Task: estimate the PW91 result for a Zn-for-Al substitution (Zn<sub>Al</sub>) (next to 4 P) in ordered AlP<sub>0.5</sub>As<sub>0.5</sub> (space group P-4m2) (1 of 16 replaced) (remark: doubtful: it includes the strain energy of another functional's geometry).
Answer: substitutional energy 1.50 eV

Task: estimate the MS2 result for a Ti-for-Nb substitution (Ti<sub>Nb</sub>) in HfTaNbC<sub>3</sub> (space group I4mm) (1 of 5 replaced) (remark: doubtful: it includes the strain energy of another functional's geometry).
Answer: substitutional energy -0.94 eV

Task: estimate the r²SCAN result for Ag substituting for Ir in LaIrSi3 (space group I4mm) (1 in 5).
Answer: substitutional energy 2.88 eV

Q: What does PET-OMat-S+D3(BJ) (machine-learned potential) give for S substituting for Se (2-fold site) in Ba3SrH6N2Se12 (space group P-6) (1 in 12)?
A: The substitutional energy is -0.41 eV.

Task: estimate the MS2 result for a Ge-for-P substitution (Ge<sub>P</sub>) in NaCl-type SnP (1 of 16 replaced) (remark: doubtful: it includes the strain energy of another functional's geometry).
Answer: substitutional energy 0.29 eV

Task: estimate the r²SCAN result for V substituting for Nb in Ti2NbN3 (space group I4/mmm) (1 in 5).
Answer: substitutional energy -0.15 eV

Task: estimate the r²SCAN result for O substituting for P (site 1 of 4) in Cu4SnP10 (space group R3m) (1 in 20).
Answer: substitutional energy -0.15 eV

Task: estimate the PBE result for Rb-site K in RbCu4S3 (space group P4/mmm, No. 123) (1 of 4 replaced).
Answer: substitutional energy 0.01 eV

Task: estimate the r²SCAN result for a Pt-for-Ir substitution (Pt<sub>Ir</sub>) in IrCo<sub>3</sub>Si<sub>4</sub> (space group R3) (1 of 4 replaced) (remark: doubtful: it includes the strain energy of another functional's geometry).
Answer: substitutional energy 0.60 eV

Task: estimate the PET-OMAD-S (machine-learned potential) result for a substitutional rubidium impurity at the potassium site (19-fold site) in ordered KAg4Te1.5Se1.5 (space group Pmm2) (1 out of 4).
Answer: substitutional energy -0.02 eV

Q: What does MACE-MPA-0+D3(BJ) (machine-learned potential) give for a B-for-Ge substitution (B<sub>Ge</sub>) in chalcopyrite CaGeN<sub>2</sub> (1 of 8 replaced)?
A: The substitutional energy is 0.07 eV.

Task: estimate the PET-MAD-S 1.6 (machine-learned potential) result for a Nb-for-W substitution (Nb<sub>W</sub>) (next to 10 Si) in ordered WGe<sub>0.5</sub>Si<sub>1.5</sub> (space group Cmmm) (1 of 8 replaced).
Answer: substitutional energy -0.55 eV

Q: What does PBE give for a Bi-for-Ge substitution (Bi<sub>Ge</sub>) (6-fold site) in ZrGe<sub>3</sub>Si<sub>2</sub>N<sub>8</sub> (space group Imm2) (1 of 6 replaced)?
A: The substitutional energy is 4.30 eV.

Task: estimate the PBEsol+D3(BJ) result for a Cl-for-O substitution (Cl<sub>O</sub>) (3-fold site) in SrAg<sub>4</sub>PbO<sub>4</sub> (space group C2) (1 of 12 replaced) (remark: doubtful: it includes the strain energy of another functional's geometry).
Answer: substitutional energy 1.74 eV

Q: What does LDA give for an Al-for-Mg substitution (Al<sub>Mg</sub>) in ordered Mg<sub>0.5</sub>Zn<sub>0.5</sub>O (space group P3m1) (1-in-9 doping, with -1.5% equibiaxial strain parallel to (0001)) (remark: doubtful: it includes the strain energy of another functional's geometry)?
A: The substitutional energy is -0.02 eV.

Q: What does SCAN give for a Ga-for-Mg substitution (Ga<sub>Mg</sub>) (4-fold site) in Mg<sub>2</sub>AlN<sub>2</sub>I (space group I-4m2) (1 of 10 replaced) (remark: doubtful: it includes the strain energy of another functional's geometry)?
A: The substitutional energy is 2.84 eV.